Compound & Case & Theory & Remark & Largest deviation of Mg from its ideal lattice site [Å] & Largest deviation of O from its ideal lattice site [Å] \\
\hline
rock-salt-structured MgO with Mg-site Ba substitution (4 in 16 f.u.) & one quasi-random cell, stress-free, space group P1 & r2SCAN+rVV10 & not checked against measurements; the rock-salt cell is probably only metastable; the rock-salt cell is partly reconstructed & 1.68 & 1.38 \\